r²SCAN+SOC gives Ir₃AlTa (space group Cmcm) a mean density of states in a window of roughly ±0.2 eV centred on EF of 0.425 states/eV per atom.
DFT (LDA) predicts that GaTi₃ (space group Pm-3n) has a mean density of states in a window of roughly ±0.2 eV centred on EF of 1.204 states/eV per atom.
WC predicts that Pd₂ZrHf₃ (space group P4mm) (remark: doubtful: the result may owe much to the strain of another method's geometry) has a mean density of states in a window of roughly ±0.2 eV centred on EF of 0.693 states/eV per atom.
PBEsol+SOC predicts that ZnPd₂Zr₃ (space group P4mm) has a mean density of states in a window of roughly ±0.2 eV centred on EF of 0.843 states/eV per atom.